{"formula": "cubic diamond (carbon)", "case": "carbon–aluminum defect pair (Cᵢ–Al(C)), charge -2, Cs symmetry", "xc": "HSE06 at r²SCAN's lattice", "remark": "the defect has a further local mode, which wasn't calculated", "bond length C-C (the shortest at the defect) [Å]": 1.324}
{"formula": "4H-silicon carbide", "case": "carbon–sulfur defect pair (Cᵢ–S(C)), 4H polytype, charge +1, C1 symmetry", "xc": "HSE06 at r²SCAN's lattice", "bond length C-C (at the defect) [Å]": 1.415}